Calculated properties

crystal & symmetry & system & functional & remark & result \\
\hline
ordered In0.4Ga0.4Al0.2As & R3m & (11-20) surface, 8.3 Å slab & r2SCAN meta-GGA & doubtful: it includes the strain energy of another functional's geometry & surface energy γ 0.62 J/m² \\
W2Cr5 & C2/m & (110) surface, 12.0 Å slab & r2SCAN meta-GGA & doubtful & WF 4.48 eV \\
wurtzite indium mononitride & - & (11-20) surface, 5.4 Å slab & DFT (PBE) & - & surface energy γ 1.31 J/m² \\
cubic trisodium bismuthide & - & (110) surface, 8.1 Å slab & DFT (PBEsol) & - & average nearest-neighbor distance ⟨d_NN⟩ 3.161 Å; height difference between the highest and lowest nuclei in the film 5.793 Å; shortest interatomic distance d_min 3.106 Å \\
LuB2 & - & (11-20) film, about 10 Å thick, with Sc for the outermost Lu & DFT-LDA & - & computed E_g 0.00 eV \\
ThSiS & I4/mmm & - & r2SCAN meta-GGA & - & a 3.911 Å; c 17.22 Å \\
TiNbSiGe & Cm & (010) surface, 9.1 Å slab & DFT (PBE) & - & surface energy γ 1.67 J/m² \\
CoNiB2 & Pmn21 & (100) surface, 7.4 Å slab & r2SCAN+rVV10 & - & WF 5.39 eV \\